## 4H-SiC (space group P63mc), interstitial Ta, net spin 1 μB at charge 0 and 0 μB at charge -1
DFT-r2SCAN results
remark: such energies were too low in their lab check
vertical photoionization energy (electron release from charge -1): 0.63 eV
vertical emission energy if radiative (hole capture at charge -1): 1.97 eV

## germanium (Ge), H_i-Sn_Ge associate, net spin 0 μB at charge +1 and 1 μB at charge 0, in a metastable form at charge 0
HISS results
remark: one charge is never the lowest (negative U); the pair isn't bound at some charges; such values missed their lab check
vertical photoionization energy (electron release from charge 0): 0.20 eV
vertical emission energy if radiative (hole capture at charge 0): 0.86 eV

## low quartz (silicon(IV) oxide), Si_i, net spin 0 μB at charge +4 and 1 μB at charge +3, in a metastable form at charge +3
DD-r2SCAN results
remark: one charge is never the lowest (negative U); an unsure charge correction; such values missed their lab check
vertical photoionization energy (electron release from charge +3): 9.63 eV
vertical emission energy if radiative (hole capture at charge +3): 0.95 eV

## baddeleyite-type hafnium(IV) oxide, N_O, on the O site with 3 Hf neighbours at a mean 2.08 Å, net spin 0 μB at charge +3 and 1 μB at charge +2, in a metastable form at charge +3
DFT-r2SCAN results
remark: one charge is never the lowest (negative U); a lower electronic state was found; one charge would lose its carrier to a band; the host also self-traps holes; such energies were too low in their lab check
vertical photoionization energy (hole release from charge +3): 1.00 eV

## wurtzite GaN (space group P63mc), Ru on Ga's site, net spin 3 μB at charge 0 and 4 μB at charge -1, in a metastable form at charge 0
DFT-HSE06 results
remark: a lower electronic state was found; the spin is unsure; such energies were too low in their lab check
vertical photoionization energy (electron release from charge -1): 1.43 eV
vertical emission energy if radiative (hole capture at charge -1): 1.78 eV

## bixbyite In2O3 (space group Ia-3), Li on In's site, on the In site with 6 O neighbours at a mean 2.19 Å, net spin 1 μB at charge -1 and 0 μB at charge -2
DFT-r2SCAN results
remark: one charge is never the lowest (negative U); the host also self-traps holes; such energies were too low in their lab check
vertical photoionization energy (hole release from charge -1): 1.62 eV

## indium gallium zinc oxide (InGaZnO4) (space group P2/m), V_O-V_O associate, with its cations ordered, on the O site with 3 In + 1 Zn neighbours at a mean 2.12 Å and the O site with 3 In + 1 Zn neighbours at a mean 2.12 Å, net spin 1 μB at charge +1 and 0 μB at charge 0, in a metastable form at charge 0
DFT-r2SCAN results
remark: one charge is never the lowest (negative U); one charge would lose its carrier to a band; such energies were too low in their lab check
vertical photoionization energy (electron release from charge 0): 0.89 eV
vertical emission energy if radiative (hole capture at charge 0): 0.91 eV

## alpha-aluminum(III) oxide, Ru_i, net spin 2 μB at charge 0 and 1 μB at charge -1
HISS results
remark: the spin is unsure; a lower electronic state was found; one charge is never the lowest (negative U); such values missed their lab check
vertical photoionization energy (electron release from charge -1): 4.43 eV
vertical emission energy if radiative (hole capture at charge -1): 5.01 eV

## diamond cubic Si (space group Fd-3m), interstitial Ge, net spin 1 μB at charge +1 and 0 μB at charge 0, in a metastable form at charge 0
DD-r2SCAN results
remark: one charge is never the lowest (negative U); such values missed their lab check
vertical photoionization energy (electron release from charge 0): 0.86 eV
vertical emission energy if radiative (hole capture at charge 0): 0.29 eV

## gallium monoarsenide (GaAs), vanadium-on-gallium substitution, net spin 2 μB at charge 0 and 3 μB at charge -1
DFT-HSE06 results
remark: such energies were too low in their lab check
vertical photoionization energy (electron release from charge -1): 0.35 eV
vertical emission energy if radiative (hole capture at charge -1): 1.00 eV
vertical photoionization energy (hole release from charge 0): 1.34 eV

## β-gallium sesquioxide, N_i, net spin 1 μB at charge 0 and 0 μB at charge -1, in a metastable form at charge 0
DFT-r2SCAN results
remark: such energies were too low in their lab check
vertical photoionization energy (electron release from charge -1): 2.45 eV

## aluminium nitride (AlN), Ge_Al, net spin 0 μB at charge +1 and 1 μB at charge 0
DFT-HSE06 results
remark: one charge is never the lowest (negative U); such energies were too low in their lab check
vertical photoionization energy (electron release from charge 0): 1.89 eV
vertical emission energy if radiative (hole capture at charge 0): 3.70 eV

## beta-Si3N4 (space group P63/m), Hf on Si's site, net spin 1 μB at charge -1 and 0 μB at charge -2
DFT-HSE06 results
remark: such energies were too low in their lab check
vertical photoionization energy (electron release from charge -2): 2.35 eV
vertical emission energy if radiative (hole capture at charge -2): 3.42 eV

## hexagonal La2O3 (space group P-3m1), vacancy of O, on the O site with 6 La neighbours at a mean 2.73 Å, net spin 0 μB at charge 0 and 1 μB at charge -1
HISS results
remark: one charge is never the lowest (negative U); such values missed their lab check
vertical photoionization energy (electron release from charge -1): 1.21 eV

## monoclinic ZrO2 (space group P21/c), Te on O's site, on the O site with 4 Zr neighbours at a mean 2.21 Å, net spin 1 μB at charge +5 and 0 μB at charge +4, in a metastable form at charge +5
DFT-HSE06 results
remark: it has rearranged away from the named sites; one charge is never the lowest (negative U); an unsure charge correction; the host also self-traps holes; such energies were too low in their lab check
vertical photoionization energy (hole release from charge +5): 1.92 eV

## carbon (C) (space group Fd-3m), As_C, net spin 0 μB at charge +1 and 1 μB at charge 0
DFT-r2SCAN results
remark: depends on the cell's size; such energies were too low in their lab check
vertical photoionization energy (electron release from charge 0): 0.10 eV
vertical emission energy if radiative (hole capture at charge 0): 4.26 eV